Calculated properties

HSE06+D3 predicts that SrBi2O4 (space group C2/m) (-2% biaxial strain in the (100) plane) has a computed min. direct gap of 4.033 eV, an energy difference ΔE with respect to the unstrained lattice of 4.925 meV/atom and a mean biaxial stress (tension positive) of -1.744 GPa. r2SCAN predicts that Lu2TaNbO8 (space group P-1) has a computed min. direct gap of 4.181 eV. ωB97X gives Bi3SbTe3 (space group P21/m) (at the lattice parameters of Bi3SbSe3) a computed min. direct gap of 4.111 eV. In the lab, unstrained RuP4 (r, CdP4 type, P21/c) shows a band gap of 0.38 eV (powder, 300 to 500 K, thermal gap, twice the resistivity activation energy, resistivity vs temperature). WC gives RuP4 (ruthenium tetraphosphide) (space group C2221) (at the lattice parameters of FeP4) a computed min. direct gap of 1.258 eV. GW (G₀W₀@HSE06) gives Hf2ZrTiO8 (space group C2/m) (+1.5% (001) biaxial strain) a computed min. direct gap of 4.604 eV. CAM-B3LYP predicts that monoclinic tetrathiafulvalene (C6H4S4) has a computed min. direct gap of 5.169 eV. HSE06 gives GeSi2 (space group P-3m1) (-1.2% (0001) biaxial strain) a computed min. direct gap of 1.375 eV, an energy difference ΔE with respect to the unstrained lattice of 4.577 meV/atom and a mean biaxial stress (tension positive) of -2.878 GPa. HSE06 predicts that K2NiF4-type calcium orthogermanate (space group I4/mmm) (+0.75% (001) biaxial strain) has a computed min. direct gap of 5.550 eV, a direction-averaged hole mass mh (harmonic mean) of 1.245 m0, an energy difference ΔE with respect to the unstrained lattice of 0.893 meV/atom and a mean biaxial stress (tension positive) of 1.859 GPa. PBEsol predicts that YAuOS (space group Cmme) (+2% biaxial strain in the (001) plane, other dimensions held) has a computed min. direct gap of 0.461 eV. LDA gives Sc3Ga2Al3P8 (space group Cmm2) (-0.8% (001) biaxial strain) a computed min. direct gap of 0.685 eV. HSE06 gives Ga4Al2N5P (space group Cm) a computed min. direct gap of 1.041 eV. HSE06 predicts that Cd3Be2STe4 (space group Cm) ([010], [100] shear strain component = +3%) has a computed min. direct gap of 1.980 eV, a direction-averaged hole mass mh (harmonic mean) of 0.321 m0, an energy difference ΔE with respect to the unstrained lattice of 1.340 meV/atom and a σ_shear of 0.520 GPa.